{"formula": "Hf2O6Ti", "sg": "Pbcn", "xc": "r²SCAN", "mass density [g/cc]": 8.08, "energy relative to competing phases [meV/atom]": 22, "energy of cohesion [eV per atom]": 7.45}
{"formula": "BrClSr", "sg": "Pnma", "xc": "r²SCAN", "mass density [g/cc]": 4.06, "energy relative to competing phases [meV/atom]": -15, "energy of cohesion [eV per atom]": 4.13}
{"formula": "Sm10Sb3Te3", "sg": "P-62m", "xc": "r2SCAN+rVV10", "mass density [g/cc]": 8.18, "energy relative to competing phases [meV/atom]": 2, "density of states at the Fermi level [per eV per atom]": 0.53}
{"formula": "Pd5Pt5V2", "sg": "C2/m", "xc": "r2SCAN+rVV10", "mass density [g/cc]": 15.30, "energy relative to competing phases [meV/atom]": 1, "energy of cohesion [eV per atom]": 5.56, "density of states at the Fermi level [per eV per atom]": 0.97}
{"formula": "Sb3Te6Y", "sg": "P21/m", "xc": "r2SCAN+rVV10", "mass density [g/cc]": 6.05, "energy relative to competing phases [meV/atom]": 37, "energy of cohesion [eV per atom]": 3.24}
{"formula": "Pb3Se4Sn", "sg": "Pm-3m", "xc": "r2SCAN+rVV10", "mass density [g/cc]": 7.70, "energy relative to competing phases [meV/atom]": 15, "energy of cohesion [eV per atom]": 3.55, "density of states at the Fermi level [per eV per atom]": 0.01}
{"formula": "Al2GaInO6", "sg": "C2/c", "xc": "r²SCAN", "mass density [g/cc]": 4.79, "energy relative to competing phases [meV/atom]": 104, "energy of cohesion [eV per atom]": 5.48}
{"formula": "CrTiNbO6", "sg": "P42nm", "xc": "r2SCAN+U+rVV10", "mass density [g/cc]": 5.00, "energy relative to competing phases [meV/atom]": 6}
{"formula": "NSiTi2", "sg": "P63/mmc", "xc": "r²SCAN", "mass density [g/cc]": 4.68, "energy of cohesion [eV per atom]": 6.02, "density of states at the Fermi level [per eV per atom]": 0.323}
{"formula": "Ga4O7Pb", "sg": "Pmn21", "xc": "r²SCAN", "mass density [g/cc]": 5.71, "energy relative to competing phases [meV/atom]": 45, "energy of cohesion [eV per atom]": 4.74}
{"formula": "SrPd3Zn2", "sg": "P6/mmm", "xc": "r²SCAN", "mass density [g/cc]": 8.16, "energy relative to competing phases [meV/atom]": -35, "energy of cohesion [eV per atom]": 3.52, "density of states at the Fermi level [per eV per atom]": 0.27}
{"formula": "Ag2MgSr", "sg": "Pnma", "xc": "r2SCAN+rVV10", "mass density [g/cc]": 5.44, "energy relative to competing phases [meV/atom]": 39, "energy of cohesion [eV per atom]": 2.71, "density of states at the Fermi level [per eV per atom]": 0.48}
{"formula": "HfPd6Sn", "sg": "P4/mmm", "xc": "r²SCAN", "mass density [g/cc]": 12.22, "energy relative to competing phases [meV/atom]": -1, "energy of cohesion [eV per atom]": 4.98, "density of states at the Fermi level [per eV per atom]": 0.19}
{"formula": "PtYZn", "sg": "Pnma", "xc": "r²SCAN", "mass density [g/cc]": 9.98, "energy relative to competing phases [meV/atom]": -68, "energy of cohesion [eV per atom]": 4.79, "density of states at the Fermi level [per eV per atom]": 0.48}
{"formula": "BaBe3O4", "sg": "P-62c", "xc": "r²SCAN", "mass density [g/cc]": 4.39, "energy relative to competing phases [meV/atom]": 9, "energy of cohesion [eV per atom]": 6.04}
{"formula": "CTaV", "sg": "P21/m", "xc": "r²SCAN", "mass density [g/cc]": 10.86, "energy relative to competing phases [meV/atom]": 68, "energy of cohesion [eV per atom]": 7.31, "density of states at the Fermi level [per eV per atom]": 0.31}